DFT results

At the DFT (r2SCAN) level, Rb2Hg7 in P-3m1, no. 164 shows a nearest-neighbour spacing d(Hg–Hg) of 3.08 Å and a shortest Rb–Hg bond length of 3.72 Å.
At the r2SCAN shifted to the HSE06 gap level, Ba3BiRuIrO9 in Cc, no. 9 shows a refractive index extrapolated to infinite wavelength of 2.68, an electronic dielectric constant of 7.16, a n(589 nm) of 2.05, a long-wavelength refractive-index anisotropy of 0.502, a Δn(589 nm) of 0.272 and a photon energy at which the direct absorption coefficient reaches 1 μm⁻¹ of 1.51 eV.
According to DFT (r2SCAN), AcSnRuO6 in P-31c, no. 163 has a formation energy per atom of -2.13 eV/atom.
At the DFT (r2SCAN) level, In3PO4 in P63 shows a splitting of the top two valence bands of 0.49 eV.